{"compound": "α-aluminium oxide", "space_group": "R3̄c", "system": "defect pair of Y substituting for Al and an O interstitial, charge -1, spin 1/2, about C1 symmetry, nucleus: O with 3 Al at 1.79 to 1.90 Å and 1 Y at 2.11 Å, 3.86 Å from the atom with the most spin", "method": "HSE06", "remark": "this charge is never the stable one", "principal component of A(¹⁷O) with the smallest absolute value [MHz]": -5.70, "¹⁷O A-tensor eigenvalue of intermediate magnitude [MHz]": -5.71, "largest-magnitude principal value of the ¹⁷O hyperfine tensor [MHz]": -22.6, "A_iso^core(¹⁷O) [MHz]": 4.20}
{"compound": "monoclinic hafnium dioxide", "space_group": "P2₁/c", "system": "defect pair of La substituting for Hf and Lu substituting for Hf, charge -1, spin 1/2, about C1 symmetry, nucleus: O with 3 Hf at 2.13 to 2.21 Å and 1 La at 2.43 Å, 4.45 Å from the atom with the most spin", "method": "HSE06", "remark": "this charge is never the stable one", "principal component of A(¹⁷O) with the smallest absolute value [MHz]": -1.18, "¹⁷O A-tensor eigenvalue of intermediate magnitude [MHz]": -1.22, "largest-magnitude principal value of the ¹⁷O hyperfine tensor [MHz]": -7.32, "A_iso^core(¹⁷O) [MHz]": 1.64}
{"compound": "monoclinic zirconium oxide", "system": "Ga substituting for Zr, charge 0, spin 1/2, about C1 symmetry, nucleus: O with 1 Ga at 2.16 Å and 2 Zr at 2.28 to 2.29 Å, with the most spin", "method": "HSE06", "remark": "a lower, rearranged state exists", "principal component of A(¹⁷O) with the smallest absolute value [MHz]": 80.2, "¹⁷O A-tensor eigenvalue of intermediate magnitude [MHz]": 82.3, "largest-magnitude principal value of the ¹⁷O hyperfine tensor [MHz]": -307, "A_iso^core(¹⁷O) [MHz]": 111}